DFT results

## [Zr(C<sub>4</sub>H<sub>3</sub>O<sub>6</sub>)(OH)(H<sub>2</sub>O)<sub>4</sub>] (solvent: water), dodecahedral, singlet, ligand bound by 1 alcohol O and 2 carboxyl O, protonated at alcohol O; ligand, in any protonation state: L-tartrate
B3LYP-D4/C-PCM with 12 explicit outer waters results
mean bond length from Zr to the ligand's alcohol O: 2.070 Å
mean bond length from Zr to the ligand's carboxyl O: 2.239 Å
mean bond length from Zr to hydroxide: 2.105 Å
mean bond length from Zr to water: 2.310 Å
number of hydrogen bonds donated to the outer waters: 7
number of hydrogen bonds accepted from the outer waters: 7